When substitutional Hg on the Ga site in gallium phosphide (charge 0, spin 1/2, about Cs symmetry, nucleus: P with 4 Ga at 2.35 to 2.37 Å, 3.76 Å from the atom with the most spin) is calculated with r2SCAN on HSE06 geometries (remark: probably depends on the cell's size; sensitive to the k-mesh; the isotropic part lacks core polarization), the isotropic ³¹P hyperfine coupling constant is 16.1 MHz and the ³¹P anisotropic hyperfine coupling constant b (A∥ = a + 2b) is 10.9 MHz.
When a complex of substitutional Se on the P site and the In vacancy in indium phosphide (charge -1, spin 1/2, about Cs symmetry, nucleus: P with 4 In at 2.56 to 2.58 Å, 4.06 Å from the atom with the most spin, mean of 2 alike) is calculated with PBEsol on HSE06 geometries (remark: the isotropic part lacks core polarization; in a test radical the isotropic part was over 25% off the all-electron value), the isotropic ³¹P hyperfine coupling constant is 29.2 MHz and the ³¹P anisotropic hyperfine coupling constant b (A∥ = a + 2b) is 17.8 MHz.
We ran r2SCAN on HSE06 geometries on a complex of substitutional F on the O site and substitutional P on the Si site in zircon-type ZrSiO4 (charge +1, spin 1/2, about Cs symmetry, nucleus: P with 3 O at 1.54 Å, part of the defect and with the most spin) (remark: this charge is never the stable one; the isotropic part lacks core polarization) and found that its isotropic ³¹P hyperfine coupling constant is 2447 MHz and its ³¹P anisotropic hyperfine coupling constant b (A∥ = a + 2b) is 168 MHz.
When a complex of substitutional F on the O site and substitutional P on the Si site in zircon-type hafnium silicate (charge +1, spin 1/2, about Cs symmetry, nucleus: P with 3 O at 1.54 Å, part of the defect and with the most spin) is calculated with DD-PBE0 on HSE06 geometries (remark: this charge is never the stable one; the isotropic part lacks core polarization), the isotropic ³¹P hyperfine coupling constant is 2452 MHz and the ³¹P anisotropic hyperfine coupling constant b (A∥ = a + 2b) is 176 MHz.